First-principles data

r²SCAN+rVV10 gives a shorted capacitor of tetragonal (P4mm) PbTiO3 (001) on SrO-ended SrRuO3(001) and under SrO-ended SrMoO3(001) (17 cation planes thick, ending in TiO2, cubic perovskite SrRuO3 and cubic perovskite SrMoO3 strained to fit the film, abrupt single-domain model, polarized away from the top interface, planes counted from the interface that the polarization points away from) (remark: not checked against measurements) an out-of-plane polar cation-anion offset in cation plane 1 of 0.29 Å, an out-of-plane polar cation-anion offset in cation plane 2 of 0.33 Å, an out-of-plane polar cation-anion offset in cation plane 3 of 0.26 Å, an out-of-plane polar cation-anion offset in cation plane 4 of 0.33 Å, an out-of-plane polar cation-anion offset in cation plane 5 of 0.26 Å and an out-of-plane polar cation-anion offset in cation plane 6 of 0.33 Å.
r²SCAN+rVV10 predicts that (0001)-oriented wurtzite Al0.86B0.14N between short-circuited vanadium-terminated VN(111) electrodes (8-cation-plane film, zigzag-chain ordered alloy, rock-salt VN electrodes strained in-plane to match the film, single domain, plane 1 at the interface that P points away from) (remark: not checked against measurements; an interface reacted) has an out-of-plane polar cation-anion offset in cation plane 1 of 0.62 Å, an out-of-plane polar cation-anion offset in cation plane 2 of 0.56 Å, an out-of-plane polar cation-anion offset in cation plane 3 of 0.56 Å, an out-of-plane polar cation-anion offset in cation plane 4 of 0.56 Å, an out-of-plane polar cation-anion offset in cation plane 5 of 0.56 Å and an out-of-plane polar cation-anion offset in cation plane 6 of 0.57 Å.
r²SCAN+rVV10 gives ferroelectric orthorhombic (Pca2_1) Hf0.5Zr0.5O2(111) sandwiched between short-circuited Rh(111) electrodes (6 cation planes thick, ordered alloy, fcc Rh strained to fit the film, abrupt single-domain model, polarization counted from cubic fluorite, with 1/2 O added for each outermost cation at its top interface, polarized away from the top interface, planes counted from the interface that the polarization points away from) (remark: not checked against measurements) an out-of-plane polar cation-anion offset in cation plane 1 of 0.15 Å, an out-of-plane polar cation-anion offset in cation plane 2 of 0.14 Å, an out-of-plane polar cation-anion offset in cation plane 3 of 0.15 Å, an out-of-plane polar cation-anion offset in cation plane 4 of 0.15 Å, an out-of-plane polar cation-anion offset in cation plane 5 of 0.15 Å and an out-of-plane polar cation-anion offset in cation plane 6 of 0.20 Å.
r²SCAN+rVV10 gives a shorted capacitor of wurtzite Al0.67Sc0.33N (0001) between Mo(110) electrodes (8 cation planes thick, ordered alloy with zigzag chains of the rarer cation, bcc Mo strained to fit the film, single domain, with Y in place of all the outermost cations at its top interface, polarized toward the top interface, planes counted from the interface that the polarization points away from) (remark: not checked against measurements; an interface reacted) an out-of-plane polar cation-anion offset in cation plane 1 of 0.55 Å, an out-of-plane polar cation-anion offset in cation plane 2 of 0.52 Å, an out-of-plane polar cation-anion offset in cation plane 3 of 0.53 Å, an out-of-plane polar cation-anion offset in cation plane 4 of 0.53 Å, an out-of-plane polar cation-anion offset in cation plane 5 of 0.53 Å and an out-of-plane polar cation-anion offset in cation plane 6 of 0.52 Å.
r²SCAN+rVV10 gives an MFM capacitor at 0 V (ferroelectric: tetragonal P4mm PbZr0.5Ti0.5O3 (001), both electrodes: V (001)) (16 cation planes thick, ending in (Zr,Ti)O2 below and PbO above, ordered alloy, bcc V strained to fit the film, single domain, polarized away from the top interface, planes counted from the interface that the polarization points away from) (remark: not checked against measurements; the electrode is strained by up to 5.3%; an interface reacted) an out-of-plane polar cation-anion offset in cation plane 1 of 2.03 Å, an out-of-plane polar cation-anion offset in cation plane 2 of 0.35 Å, an out-of-plane polar cation-anion offset in cation plane 3 of 0.37 Å, an out-of-plane polar cation-anion offset in cation plane 4 of 0.31 Å, an out-of-plane polar cation-anion offset in cation plane 5 of 0.39 Å and an out-of-plane polar cation-anion offset in cation plane 6 of 0.30 Å.
r²SCAN+rVV10 gives a shorted MIM capacitor with a wurtzite Al0.67Sc0.33N(0001) dielectric and Al(111) electrodes (8 cation planes thick, ordered alloy with zigzag chains of the rarer cation, fcc Al strained to fit the film, abrupt single-domain model, polarized from bottom to top, with one N vacancy in the layer of cation plane 4 from the bottom, one per 55 Å², neutral cell, planes counted from the interface that the polarization points away from) (remark: not checked against measurements; an electrode reconstructed) an out-of-plane polar cation-anion offset in cation plane 1 of 0.42 Å, an out-of-plane polar cation-anion offset in cation plane 2 of 0.43 Å, an out-of-plane polar cation-anion offset in cation plane 3 of 0.43 Å, an out-of-plane polar cation-anion offset in cation plane 4 of 0.49 Å, an out-of-plane polar cation-anion offset in cation plane 5 of 0.54 Å and an out-of-plane polar cation-anion offset in cation plane 6 of 0.54 Å.
r²SCAN+rVV10 gives an MFM capacitor at 0 V (ferroelectric: tetragonal P4mm PbTiO3 (001), both electrodes: Cu (001)) (17 cation planes, TiO2-terminated, fcc Cu strained to the film, abrupt single-domain model, planes counted from the interface the polarization points away from) (remark: not checked against measurements; the electrode is strained by up to 8.7%) an out-of-plane polar cation-anion offset in cation plane 1 of 0.29 Å, an out-of-plane polar cation-anion offset in cation plane 2 of 0.28 Å, an out-of-plane polar cation-anion offset in cation plane 3 of 0.26 Å, an out-of-plane polar cation-anion offset in cation plane 4 of 0.31 Å, an out-of-plane polar cation-anion offset in cation plane 5 of 0.25 Å and an out-of-plane polar cation-anion offset in cation plane 6 of 0.31 Å.
r²SCAN+rVV10 gives a shorted wurtzite-Al0.67Sc0.33N (0001) capacitor with Pt(111) as the lower and Au(111) as the upper electrode (8 cation planes thick, ordered alloy with zigzag chains of the rarer cation, fcc Pt and fcc Au strained to fit the film, abrupt single-domain model, polarized away from the top interface, planes counted from the interface that the polarization points away from) (remark: not checked against measurements) an out-of-plane polar cation-anion offset in cation plane 1 of 0.43 Å, an out-of-plane polar cation-anion offset in cation plane 2 of 0.49 Å, an out-of-plane polar cation-anion offset in cation plane 3 of 0.50 Å, an out-of-plane polar cation-anion offset in cation plane 4 of 0.50 Å, an out-of-plane polar cation-anion offset in cation plane 5 of 0.49 Å and an out-of-plane polar cation-anion offset in cation plane 6 of 0.49 Å.
r²SCAN+rVV10 predicts that a shorted MIM capacitor with a wurtzite AlN(0001) dielectric and Pt(111) electrodes (8 cation planes thick, fcc Pt strained to fit the film, abrupt single-domain model, with 1 N removed and 1 O added for each outermost cation at its top interface, polarized toward the top interface, planes counted from the interface that the polarization points away from) (remark: not checked against measurements; an electrode reconstructed) has an out-of-plane polar cation-anion offset in cation plane 1 of 0.47 Å, an out-of-plane polar cation-anion offset in cation plane 2 of 0.54 Å, an out-of-plane polar cation-anion offset in cation plane 3 of 0.54 Å, an out-of-plane polar cation-anion offset in cation plane 4 of 0.55 Å, an out-of-plane polar cation-anion offset in cation plane 5 of 0.55 Å and an out-of-plane polar cation-anion offset in cation plane 6 of 0.54 Å.